We ran r2SCAN meta-GGA on an ordered alloy with C on 1 of 16 Ge sites in Ge (space group Fd-3m) (neutral Ge15C cell of symmetry F-43m, in tension along [111], other stresses relaxed) and found that its volumetric strain at a tensile strain of 15% is 11.5 %, its volumetric strain at a tensile strain of 17.5% is 13.8 % and its volumetric strain at a tensile strain of 20% is 16.2 %.
When hexagonal Hf (space group #194) (stretched along [10-10], otherwise unconstrained) is calculated with r2SCAN meta-GGA (remark: past the first instability in r2SCAN), the volumetric strain at a tensile strain of 7.5% is 3.2 %, the volumetric strain at a tensile strain of 10% is 3.9 %, the volumetric strain at a tensile strain of 12.5% is 4.4 %, the volumetric strain at a tensile strain of 15% is 4.9 %, the volumetric strain at a tensile strain of 17.5% is 5.5 % and the volumetric strain at a tensile strain of 20% is 6.1 %.
We ran r2SCAN meta-GGA on cubic GaSb (space group #216) (under (001)[100] shear, all other stress components relaxed) and found that its volume strain εV under 21% applied shear strain is 0.3 %, its volume strain εV under 24.5% applied shear strain is -0.1 %, its volume strain εV under 28% applied shear strain is -0.9 % and its volume strain εV under 31.5% applied shear strain is -2.4 %.
We ran r2SCAN meta-GGA on cubic BaF₂ (space group #225) (fluorite structure, (001)[100] shear, other stress components relaxed) and found that its volume strain εV under 1.4% applied shear strain is 0.0 %, its volume strain εV under 3.5% applied shear strain is 0.0 %, its volume strain εV under 7% applied shear strain is 0.1 %, its volume strain εV under 10.5% applied shear strain is 0.1 %, its volume strain εV under 14% applied shear strain is 0.1 % and its volume strain εV under 17.5% applied shear strain is 0.2 %.
We ran r2SCAN meta-GGA on an ordered alloy with yttrium at a site fraction x = 1/16 on the ruthenium sublattice of Ru (space group #194) (electrically neutral P-6m2 cell of Ru₁₅Y, tensile test along [0001], fully relaxed apart from the imposed strain) (remark: run without spin, though a magnetic state lies lower at the highest stress) and found that its volumetric strain at a tensile strain of 15% is 8.7 %, its volumetric strain at a tensile strain of 17.5% is 10.0 % and its volumetric strain at a tensile strain of 20% is 11.5 %.
When orthorhombic HfO₂ (space group #29) (polar orthorhombic structure with a > c > b, (001) plane sheared in the [100] direction, all other stresses relaxed to zero) is calculated with r2SCAN meta-GGA, the volume strain εV under 1.4% applied shear strain is 0.0 %, the volume strain εV under 3.5% applied shear strain is 0.2 %, the volume strain εV under 5.2% applied shear strain is 0.4 %, the volume strain εV under 6.1% applied shear strain is 0.5 %, the volume strain εV under 7% applied shear strain is 0.8 % and the volume strain εV under 7.4% applied shear strain is 0.9 %.
We ran r2SCAN meta-GGA on ZrC (space group Fm-3m) (in tension along [110], other stresses relaxed) (remark: past the first instability in r2SCAN) and found that its volumetric strain at a tensile strain of 30% is 19.5 %, its volumetric strain at a tensile strain of 32.5% is 21.1 %, its volumetric strain at a tensile strain of 35% is 22.3 % and its volumetric strain at a tensile strain of 37.5% is 23.3 %.
When hexagonal NbSi₂ (space group #180) (C40 structure, uniaxial tension along [0001], all other stress components relaxed) is calculated with r2SCAN meta-GGA, the volumetric strain at a tensile strain of 15% is 10.0 %.
We ran r2SCAN meta-GGA on Nb (space group Im-3m) (in shear on (110) along [001], other stresses relaxed) (remark: the structure may change to another form before the highest stress) and found that its volume strain εV under 21% applied shear strain is 1.0 %, its volume strain εV under 24.5% applied shear strain is 1.5 %, its volume strain εV under 28% applied shear strain is 2.1 % and its volume strain εV under 31.5% applied shear strain is 2.6 %.
When tetragonal TaAl₃ (space group #139) (D0₂₂, ideal tension in [111], relaxed transverse and shear stresses) is calculated with r2SCAN meta-GGA (remark: past the first instability in r2SCAN), the volumetric strain at a tensile strain of 30% is 18.2 %.
We ran r2SCAN meta-GGA on an ordered alloy with Be on 1 of 16 W sites in W (space group Im-3m) (neutral W15Be cell of symmetry Pm-3m, in tension along [100], other stresses relaxed) and found that its volumetric strain at a tensile strain of 15% is 4.3 % and its volumetric strain at a tensile strain of 17.5% is 4.3 %.